DFT results

- CaCuBi, (110) film, about 9 Å thick: DFT-r2SCAN electron affinity 3.14 eV
- (001) ordered PbSe0.75Te0.25 surface (space group P21/m, #11), film thickness 10.1 Å: vdW-DF3-opt2 electron affinity 4.05 eV
- Sr2ScBiO6 (space group P21/c), (010) surface, 11.6 Å film: DFT-r2SCAN electron affinity 4.60 eV
- Eu2RuH6 (space group Fm-3m), (110) surface, 7.8 Å film: DFT-HSE06 electron affinity 2.04 eV
- lithium uranium bromide (Li2UBr6) (space group P-31c, #163), two-dimensional crystal, layer count 1: HSE06+D3(BJ) (remark: not the ground state) electron affinity 4.57 eV
- manganese zirconium tungsten oxide (Mn2ZrWO8) (space group Cmmm, #65), (010)-oriented surface, film thickness 7.0 Å: DFT-HSE06 (remark: not the ground state) electron affinity 4.91 eV
- (001) Ra2GeO4 surface (space group I4/mmm, #139), film thickness 13.3 Å: DFT-PBEsol electron affinity 1.00 eV
- Sb2STe2 (space group R-3m, #166), two-dimensional crystal, layer count 1: r2SCAN+rVV10 electron affinity 4.20 eV
- KZrF5 (space group Immm), (001) surface, 9.1 Å film: DFT-PBEsol electron affinity 3.42 eV
- (110) ordered PbSnS0.5Se1.5 surface (space group P4mm, #99), film thickness 9.0 Å: DFT (LDA) electron affinity 3.96 eV
- SbTeCl, neutral Sb vacancy in a sheet, 36-atom cell: LAK (remark: doubtful) electron affinity 4.94 eV
- (100) ordered Hg0.6Zn0.4Te surface (space group C2, #5), film thickness 20.0 Å: HISS electron affinity 4.30 eV
- (11-20) ordered K1.5Na1.5Bi surface (space group P3m1, #156), film thickness 14.1 Å: DFT-r2SCAN electron affinity 2.40 eV
- Te2As2Se, two-dimensional crystal: DFT-HSE06 electron affinity 4.03 eV
- KHS (space group Cmcm), (100) surface, 7.0 Å film: DFT-HSE06 electron affinity 1.11 eV
- LaCN2F, (110) slab, ≈13-Å-thick layer with the outermost F substituted by Cl, indices in the ordered crystal's lattice basis: vdW-DF3-opt2 electron affinity 3.53 eV